Simulation summary

- tetragonal TaAu5 [P4/mmm]: HSE06 hybrid DFT electronic DOS in a window of about ±0.4 eV centered on the Fermi energy 0.356 states/eV per atom
- orthorhombic InAlS2(010) surface [Ima2], film 13.5 angstroms in thickness: PET-MAD-S 1.6 (machine-learned potential) surface formation energy 0.4 J/m2
- rhombohedral ScPt2Zn2Ga2 [R-3m]: HSE06 hybrid DFT electronic DOS in a window of about ±0.2 eV centered on the Fermi energy 0.387 states/eV per atom
- orthorhombic MnCo2Ni5 [Fmm2]: PBEsol+DMFT calculated energy gap 0.0 eV
- alpha-rubidium azide [I4/mcm], sodium-on-rubidium substitution (Na(Rb)), 1 in every 8 substituted: mBJ calculated widest gap in the density of states around EF 5.532 eV, calculated energy separation between the highest filled and lowest empty states 5.532 eV
- monoclinic Hf2Sn2S5Se3 [Pm]: r2SCAN+D3(BJ) E_form -1.1 eV atom⁻¹
- tetragonal LaCo2BP [I4mm]: r2SCAN meta-GGA unit-cell parameter a 3.646 Å, cell length c 10.90 Å
- cubic Ce4Rh12Si [Im-3m], neutral rhodium on the cerium site (Rh(Ce)), relative to the pure elements, supercell of 34 atoms: HSE06 hybrid DFT (remark: doubtful: it includes the strain energy of another functional's geometry) E_form 5.0 eV
- Heusler TiPd2Al [Fm-3m], Hf substituting for Ti, 1 in 8: HSE06 hybrid DFT substitution energy E_sub -0.3 eV
- cubic Sr3PbO4 [Pm-3m]: WC me* 0.32 m0
- cubic Ir7Al [Fm-3m]: PBEsol+SOC electronic DOS in a window of about ±0.4 eV centered on the Fermi energy 0.829 states/eV per atom
- Ti2AlN [P63/mmc], P substituting for N, 1 in 8: DFT-LDA electronic DOS in a window of about ±0.4 eV centered on the Fermi energy 0.459 states/eV per atom
- monoclinic Ca2Cu2Sn(010) surface [C2/c], film 11.2 angstroms in thickness: r2SCAN meta-GGA WF 3.3 eV
- tetragonal ScZr5Zn4 [P4/mmm]: r2SCAN meta-GGA average volume per atom 19 A^3/atom
- monoclinic Cd8SSeTe6 [Cm], neutral cadmium on the tellurium site (Cd(Te)) (site 6 of 6), simulation box of 32 atoms: r2SCAN0+SOC calculated widest gap in the density of states around EF 0.798 eV, calculated energy separation between the highest filled and lowest empty states 0.798 eV
- orthorhombic CaNi2P4(010) surface [Fddd], film 11.5 angstroms in thickness: r2SCAN+rVV10 electronic DOS in a window of about ±0.2 eV centered on the Fermi energy 0.407 states/eV per atom
- tetragonal HgZnTe2 [I-42d]: HSE12s calculated energy gap 1.1 eV
- triclinic Cu2C3S3 [P-1], iridium-on-copper substitution (Ir(Cu)) (site 1 of 3), 1 in every 8 substituted: r2SCAN meta-GGA electronic DOS in a window of about ±0.4 eV centered on the Fermi energy 0.212 states/eV per atom
- chalcopyrite cadmium germanium phosphide [I-42d], arsenic-on-phosphorus substitution (As(P)), 1 in every 16 substituted: PBEsol+D3 calculated widest gap in the density of states around EF 0.793 eV, calculated energy separation between the highest filled and lowest empty states 0.793 eV; vs measured: undoped CdGeP2 (chalcopyrite, I-42d): band gap 1.8 eV (298 K)
- orthorhombic WTiO4(100) surface [P2_12_12], film 9.3 angstroms in thickness: DFT (PBEsol) ionization energy 5.2 eV
- tetragonal Mg4Sc3Ag [P4/mmm]: DFT (PBEsol) electronic DOS in a window of about ±0.4 eV centered on the Fermi energy 0.861 states/eV per atom
- tetragonal Rh4CuZnGa2 [P4/mmm], neutral zinc on the rhodium site (Zn(Rh)), relative to the pure elements, supercell of 32 atoms: r2SCAN+D3(BJ)-ATM E_form 0.4 eV
- monoclinic HfZrV2C3N [P2/m]: PET-OMAD-S (machine-learned potential) incompressibility 256 GPa
- InAlBSb3 [Imm2], neutral Sb-on-Al antisite, 30-atom cell, from the pure elements: r2SCAN+SOC (remark: doubtful: it includes the strain energy of another functional's geometry) E_form 2.2 eV